Calculated properties

1. Be2HgSSe2 in Cmc2_1, no. 36: PBE0 (remark: without LO-TO splitting) top zone-centre optical mode 533 1/cm
2. SnGe5 in Imm2, +1.5% biaxial strain in the (010) plane: GFN1-xTB (tight binding) (remark: without LO-TO splitting) top zone-centre optical mode 238 1/cm
3. Ti6C in P-31m, no. 162, on the lattice of Ti6N: GFN1-xTB (tight binding) (remark: without LO-TO splitting) top zone-centre optical mode 463 1/cm
4. Sr2MgAlIn2 in Cm, no. 8, +0.75% uniaxial strain along [010]: PET-OMAD-S (machine-learned potential) (remark: without LO-TO splitting) top zone-centre optical mode 234 1/cm